Calculations on Mg3Sr [P63/mmc] ((0001) plane strained biaxially by +2.25%) with DFT-r2SCAN yield a strain component in the direction normal to (0001) of -1.186 %.
With DFT-PBE, we obtain for ZnHg6SeTe6 [R3m] ((0001) plane strained biaxially by -1%) a strain component in the direction normal to (0001) of 0.734 %.
With DFT-PBE, we obtain for alpha-GeTe [R3m] ((0001) plane strained biaxially by +0.75%) a strain component in the direction normal to (0001) of -0.745 %.
Calculations on Cu6RhIr [P-6m2] ((0001) plane strained biaxially by +1.6%) with DFT-PBEsol yield a strain component in the direction normal to (0001) of -1.222 %.
Calculations on NiCoMn2Ge2 [P-6m2] ((0001) plane strained biaxially by -1.5%) with DFT-PBEsol yield a strain component in the direction normal to (0001) of 0.951 %.
Calculations on VLi8O6 [R-3] ((0001) plane strained biaxially by +2.25%) with DFT-PBEsol yield a strain component in the direction normal to (0001) of -1.450 %.
Calculations on TeSe [P3221] (+1.6% biaxial strain in the (0001) plane) with PBE+D3(BJ) yield a strain component in the direction normal to (0001) of -1.089 %.
Calculations on ZnGePAs [R3m] ((0001) plane strained biaxially by +2%) with DFT-PBE yield a strain component in the direction normal to (0001) of -1.011 %.
With DFT-PBEsol, we obtain for MoP [P-6m2] (+1.2% biaxial strain in the (0001) plane) a strain component in the direction normal to (0001) of -0.733 %.
Calculations on ordered Cd0.5Zn0.5S0.5Se0.5 [R3m] ((0001) plane strained biaxially by -1%) with DFT-PBEsol yield a strain component in the direction normal to (0001) of 0.734 %.
Calculations on ordered In0.5GaAl0.5O3 [R3] ((0001) plane strained biaxially by +3%) with DFT-PBE yield a strain component in the direction normal to (0001) of -1.986 %.
Calculations on ZnNiLa2S6 [R-3] ((0001) plane strained biaxially by +3%) with DFT-PBE yield a strain component in the direction normal to (0001) of -3.424 %.
Calculations on delafossite CuAlO2 [R-3m] (-2.4% biaxial strain in the (0001) plane) with DFT-PBE yield a strain component in the direction normal to (0001) of 0.735 %.
With DFT-PBEsol, we obtain for ordered In0.5Ga0.5Sb [P3m1] ((0001) plane strained biaxially by -1%) a strain component in the direction normal to (0001) of 0.521 %.
With DFT-PBEsol, we obtain for Co2PdNi [R-3m] (-3% biaxial strain in the (0001) plane) a strain component in the direction normal to (0001) of 2.052 %.
With PBE+D3(BJ), we obtain for ordered W0.5Mo0.5Se2 [P-6m2] ((0001) plane strained biaxially by +2.25%) a strain component in the direction normal to (0001) of -0.859 %.